Simulation summary

GGA-PBEsol gives a substitutional bismuth impurity at the antimony site in monoclinic CdSbP [C2] (site fraction 1/8) an energy of substitution of 0.20 eV. PET-MAD-S 1.6 (machine-learned potential) predicts that Ga substituting for Zn in W2Ir3Zn [P4/mmm] (1 in 4) has an energy of substitution of -0.37 eV.